DFT results

beta-trisilicon tetranitride in P6_3/m, hafnium–vacancy defect pair (Hf_Si–V_N), charge -3, on the N site with 3 Si at 1.73 to 1.74 Å
functional: r²SCAN
remark: such values missed their lab check
initial-state N 1s binding-energy shift from the perfect crystal (one atom 2.4 Å from the defect's centre): -2.47 eV
initial-state N 1s binding-energy shift from the perfect crystal (mean over 2 atoms 2.5 Å from the defect's centre): -2.41 eV
initial-state N 1s binding-energy shift from the perfect crystal (mean over 2 atoms 3.1 Å from the defect's centre): -1.98 eV
initial-state N 1s binding-energy shift from the perfect crystal (mean over 2 atoms 3.3 Å from the defect's centre): -1.66 eV
initial-state N 1s binding-energy shift from the perfect crystal (mean over 2 atoms 3.4 Å from the defect's centre): -1.53 eV